Computed values

| compound | symmetry | functional | result | lab value |
|---|---|---|---|---|
| UAs2 | Pnma | DFT-r2SCAN | net magnetization 0.36 T; DOS spin polarization at EF 68 % | - |
| pyrite-type RhO₂ | - | DFT-r2SCAN | net magnetization 0.33 T; DOS spin polarization at EF 29 % | - |
| tetragonal UCr₂Si₂ | I4/mmm, No. 139 | DFT-r2SCAN | net magnetization 0.34 T; DOS spin polarization at EF 76 % | - |
| tetragonal MnPd₂Pt₅ | I4/mmm, No. 139 | DFT-r2SCAN | net magnetization 0.52 T; DOS spin polarization at EF 13 % | - |
| monoclinic Y₈ZnAl₂ | C2/m, No. 12 | DFT-r2SCAN | net magnetization 0.047 T; DOS spin polarization at EF -4 % | - |
| cubic Y₁₂Fe₆Sb | Im-3, No. 204 | DFT-r2SCAN | net magnetization 0.22 T; DOS spin polarization at EF -16 % | - |
| monoclinic CuPdF₄ | P2₁/c, No. 14 | r2SCAN+U | net magnetization 0.15 T | - |
| orthorhombic CaAg₇F₁₂ | Immm, No. 71 | DFT-r2SCAN | net magnetization 0.037 T; DOS spin polarization at EF 1 % | - |
| TiCrFeAl | F-43m | DFT-r2SCAN | net magnetization 0.66 T | - |
| YSe | P-6m2 | DFT-r2SCAN | net magnetization 0.21 T; DOS spin polarization at EF -20 % | - |
| tetragonal Ni₅Cu₄ | I4/mmm, No. 139 | DFT-r2SCAN | net magnetization 0.31 T; DOS spin polarization at EF -65 % | - |
| tetragonal SrEu₂SbI₃ | P4/mmm, No. 123 | r2SCAN+rVV10 | net magnetization 0.58 T | - |
| tetragonal Gd₂Cu₂In | P4/mbm, No. 127 | DFT-r2SCAN | net magnetization 1.65 T; DOS spin polarization at EF 3 % | - |
| trigonal Ta₃Fe₈In | P3m1, No. 156 | DFT-r2SCAN | net magnetization 1.15 T; DOS spin polarization at EF 2 % | - |
| monoclinic RbCdPuS₃ | P2₁/m, No. 11 | r2SCAN+rVV10 | net magnetization 0.34 T | - |
| monoclinic Eu(OH)₂·H₂O | P2₁/m, No. 11 | DFT-r2SCAN | net magnetization 1.09 T; DOS spin polarization at EF 89 % | - |
| orthorhombic Ba₃Mg₃Ag₂ | Pnma, No. 62 | DFT-r2SCAN | net magnetization 0.035 T; DOS spin polarization at EF 8 % | - |
| hexagonal La₅Sb₃ | P6₃/mcm, No. 193 | r2SCAN+rVV10 | net magnetization 0.075 T; DOS spin polarization at EF -16 % | - |
| RbKPuCl6 | P-31c | r2SCAN+rVV10 | net magnetization 0.15 T | - |
| tetragonal Ti₃Mn₂Ru | P4/mmm, No. 123 | DFT-r2SCAN | net magnetization 0.24 T; DOS spin polarization at EF -65 % | - |
| monoclinic Ni₅P | C2/m, No. 12 | DFT-r2SCAN | net magnetization 0.083 T; DOS spin polarization at EF -23 % | - |
| A-site-ordered spinel CuInCr₄Se₈ | - | DFT-r2SCAN | net magnetization 0.46 T | - |
| trigonal Ba₃Sc₂PuO₉ | P-3m1, No. 164 | r2SCAN+U | net magnetization 0.11 T | - |
| orthorhombic Fe₃NiN | Cmcm, No. 63 | DFT-r2SCAN | net magnetization 2.00 T; DOS spin polarization at EF -50 % | Fe3NiN (Pm-3m): saturation moment per atom = 1.44 μB |